Calculated properties

compound & symmetry & case & observed & method & result \\
\hline
aluminum antimonide & No. 216 & - & microindentation hardness 400 kgf/mm² (sphalerite, 50 g load), longitudinal speed of sound 4.85 km/s (298 K), transverse speed of sound 2.84 km/s, Debye temperature 292 K & PET-OMat-S (machine-learned potential) & Vickers hardness (empirical model) 4.214 GPa; longitudinal acoustic velocity (polycrystalline average) 4.597 km s⁻¹; shear sound speed (polycrystalline) 2.613 km s⁻¹; Debye temperature Θ$_{D}$ from the average sound velocity 277.7 K \\
sodium aluminum phosphide Na$_{3}$AlP$_{2}$ & No. 15 & -3% isotropic strain within the (001) plane & - & LDA & m$_{h}$* (harmonic average over directions) 1.277 m_e \\